rubidium palladium iodide Rb2PdI6 (space group Fm-3m), -1.5% [111] uniaxial strain by PET-OMat-S (machine-learned potential) -> E<sub>strain</sub> 0.433 meV atom⁻¹, stress along the uniaxial loading direction (positive for tension) -0.218 GPa
tetragonal ordered Ba<sub>0.5</sub>Ca<sub>0.5</sub>CrO<sub>3</sub> (space group P4/mmm, no. 123), under biaxial strain of -1% in the (001) plane by MACE-MPA-0 (machine-learned potential) (remark: not the ground state) -> E<sub>strain</sub> 1.761 meV atom⁻¹, mean in-plane stress (negative in compression) -2.358 GPa
rhombohedral AgIn<sub>2</sub> (space group R3m, no. 160), +0.75% uniaxial deformation along [11-20] by PET-MAD-S 1.6 (machine-learned potential) (remark: doubtful: the cells may differ in a second way, such as a distortion that only some of them made, so their differences needn't come from the stated change) -> E<sub>strain</sub> -12.58 meV atom⁻¹, stress along the uniaxial loading direction (positive for tension) 0.858 GPa
monoclinic Sc<sub>2</sub>TiSiO<sub>7</sub> (space group Cm, no. 8), -3.6% biaxial strain in (001), no Poisson relaxation by rigid-ion Morse (force field) -> E<sub>strain</sub> 38.34 meV atom⁻¹, mean in-plane stress (negative in compression) -14.99 GPa
W2SSe3 (space group Pmn21), -1.5% biaxial strain in the (001) plane by MACE-MPA-0+D3(BJ) (machine-learned potential) -> E<sub>strain</sub> 6.636 meV atom⁻¹, mean in-plane stress (negative in compression) -3.572 GPa
kesterite Cu<sub>2</sub>ZnGeTe<sub>4</sub>, under biaxial strain of +1.6% in the (001) plane by r²SCAN -> E<sub>strain</sub> 2.922 meV atom⁻¹, mean in-plane stress (negative in compression) 1.072 GPa
cubic ordered BaZr<sub>0.5</sub>Ti<sub>0.5</sub>O<sub>3</sub> (space group Fm-3m, no. 225), under biaxial strain of +3% in the (001) plane by rigid-ion Morse (force field) -> E<sub>strain</sub> 18.74 meV atom⁻¹, mean in-plane stress (negative in compression) 6.889 GPa
fcc platinum, under biaxial strain of +0.8% in the (001) plane by PET-OMAD-S (machine-learned potential) -> E<sub>strain</sub> 0.733 meV atom⁻¹, mean in-plane stress (negative in compression) 0.914 GPa
cubic cesium lead trifluoride (space group Pm-3m, no. 221), under biaxial strain of -0.75% in the (001) plane by DFT-LDA -> E<sub>strain</sub> 1.043 meV atom⁻¹, mean in-plane stress (negative in compression) -1.063 GPa
Ni4Cd3Si3 (space group Pm), +1.6% biaxial strain in the (100) plane by SevenNet-l3i5 (machine-learned potential) -> E<sub>strain</sub> 4.193 meV atom⁻¹, mean in-plane stress (negative in compression) 2.752 GPa
AuTe2I (space group Pmma, no. 51), -3% (010) biaxial strain by r²SCAN -> E<sub>strain</sub> 11.50 meV atom⁻¹, mean in-plane stress (negative in compression) -1.945 GPa
orthorhombic ordered AlP<sub>0.25</sub>As<sub>0.5</sub>Sb<sub>0.25</sub> (space group Pmm2, no. 25), under biaxial strain of +3% in the (001) plane by GFN1-xTB (tight binding) -> E<sub>strain</sub> 9.019 meV atom⁻¹, mean in-plane stress (negative in compression) 2.043 GPa
monoclinic ordered In<sub>0.75</sub>Al<sub>0.25</sub>Sb (space group Cm, no. 8), under biaxial strain of +3% in the (010) plane by GGA-PBEsol -> E<sub>strain</sub> 15.24 meV atom⁻¹, mean in-plane stress (negative in compression) 2.440 GPa
monoclinic ordered Zr<sub>0.5</sub>Ti<sub>0.5</sub>O<sub>2</sub> (space group Pc, no. 7), +0.75% uniaxial deformation along [100] by GGA-PBEsol -> E<sub>strain</sub> 0.410 meV atom⁻¹, stress along the uniaxial loading direction (positive for tension) 1.854 GPa
hexagonal gadolinium(III) oxide, under biaxial strain of -1% in the (0001) plane by rigid-ion Morse (force field) -> E<sub>strain</sub> 1.843 meV atom⁻¹, mean in-plane stress (negative in compression) -2.000 GPa
beta-trisilicon tetranitride, +3% axial strain along [11-20] at fixed cross-section by GGA-PBE (remark: doubtful) -> E<sub>strain</sub> 11.67 meV atom⁻¹